{"compound": "amorphous TiO2", "system": "reaction Ti-O + CH3OH → Ti-OCH3 + H-O of one molecule with one Ti-O bond, at one 1.96 Å bond picked as typical, with the attacked Ti bonded to 6 O, and the leaving O to 3 Ti at angles of 99° and 102° to the bond", "method": "transition-state theory on r2SCAN+rVV10", "remark": "not checked against measurements; a learned potential made the glass; other bonds change too; the search is unsure in glasses with a metal; rough, as the saddle's unstable mode wasn't resolved; the attacked bond doesn't fully break; no tunnelling or back reaction", "log10 of the number of reactions per bond per second at 400 °C when equilibrated with the gas at 1 bar": -26.2, "log10 of the number of reactions per bond per second at 900 °C when equilibrated with the gas at 1 bar": -13.9}
{"compound": "amorphous phase of La2Si2O7", "system": "reaction Si-O + H2 → Si-H + H-O of one molecule with one Si-O bond, at one 1.64 Å bond selected for low product energy, attacked Si coordinated by 4 O, leaving O by 1 Si and 2 La, its other bonds at 96° and 108° to the breaking bond", "method": "transition-state theory on r2SCAN+rVV10", "remark": "not checked against measurements; a learned potential made the glass; other bonds change too; may be several orders of magnitude too high; the search is unsure in glasses with a metal; the highest of 3 saddles; a higher saddle may lie on the way; no tunnelling or back reaction", "log10 of the number of reactions per bond per second at 25 °C when equilibrated with the gas at 1 bar": -18.3}
{"compound": "amorphous phase of SrTiO3", "system": "reaction Ti-O + NH3 → Ti-NH2 + H-O of one molecule with one Ti-O bond, for cleavage of one typical 1.78 Å bond between the Ti under attack (bound to 4 O) and the departing O (bound to 1 Ti and 3 Sr, at 99°, 108° and 133° to that bond)", "method": "transition-state theory on r2SCAN+rVV10", "remark": "not checked against measurements; a learned potential made the glass; other bonds change too; the search is unsure in glasses with a metal; the attacked bond doesn't fully break; no tunnelling or back reaction", "log10 of the number of reactions per bond per second at 400 °C when equilibrated with the gas at 1 bar": -8.9, "log10 of the number of reactions per bond per second at 900 °C when equilibrated with the gas at 1 bar": -3.0}
{"compound": "hydrogenated amorphous silicon, with 10% H (modelled as H12Si108)", "system": "reaction Si-H + NH3 → Si-NH2 + H2 of one molecule with one Si-H bond, at one 1.5 Å bond picked as typical, with the attacked Si bonded to H at 1.50, Si at 2.35, Si at 2.36 and Si at 2.36 Å, and the leaving H to 1 Si", "method": "transition-state theory on r2SCAN+rVV10", "remark": "not checked against measurements; a learned potential made the glass; some cells of the glass have a lower form; the highest of 2 saddles; no tunnelling or back reaction", "log10 of the number of reactions per bond per second at 400 °C when equilibrated with the gas at 1 bar": -6.5, "log10 of the number of reactions per bond per second at 900 °C when equilibrated with the gas at 1 bar": -1.6}
{"compound": "amorphous phase of Nb2O5", "system": "reaction Nb-O + NH3 → Nb-NH2 + H-O of one molecule with one Nb-O bond, for one 3.39 Å Nb–O bond chosen for its low-energy transition state, attacked Nb coordinated by 5 O, leaving O by 2 Nb, Nb–O–Nb angles 113° and 134° to that bond", "method": "transition-state theory on r2SCAN+rVV10", "remark": "not checked against measurements; a learned potential made the glass; other bonds change too; may be several orders of magnitude too high; the search is unsure in glasses with a metal; the attacked bond doesn't fully break; counted from a lower form of the glass; no tunnelling or back reaction", "log10 of the number of reactions per bond per second at 25 °C when equilibrated with the gas at 1 bar": -2.0}
{"compound": "amorphous phase of GeS2", "system": "reaction S-S + NH3 → S-NH2 + H-S of one molecule with one S-S bond, at one 2.05 Å bond picked for a low transition state and for a low product, with the attacked S bonded to 1 S and 1 Ge, and the leaving S to 1 S and 1 Ge at an angle of 104° to the bond", "method": "transition-state theory on r2SCAN+rVV10", "remark": "not checked against measurements; a learned potential made the glass; other bonds change too; may be several orders of magnitude too high; no tunnelling or back reaction", "log10 of the number of reactions per bond per second at 25 °C when equilibrated with the gas at 1 bar": -19.9}
{"compound": "amorphous phase of ZrSiO4", "system": "reaction Si-O + H2 → Si-H + H-O of one molecule with one Si-O bond, one representative site: d(Si–O) = 1.65 Å, attacked Si neighbors 4 O, leaving O neighbors 1 Si + 2 Zr, ∠Si–O–X = 98°, 139° from this bond", "method": "transition-state theory on r2SCAN+rVV10", "remark": "not checked against measurements; a learned potential made the glass; may be several orders of magnitude too high; the search is unsure in glasses with a metal; the attacked bond doesn't fully break; no tunnelling or back reaction", "log10 of the number of reactions per bond per second at 25 °C when equilibrated with the gas at 1 bar": -36.6}